Computed values

Crystal; System; Theory; Remark; Energy change on moving the solute from a substitutional site in bulk Rh to the segregation site [eV]
Zr at the Σ5 (310)[001] symmetric tilt grain boundary in fcc Rh; substituting for Rh 0.6 Å from the boundary plane, one solute atom per 0.91 nm²; r2SCAN; this method missed its lab check; 0.10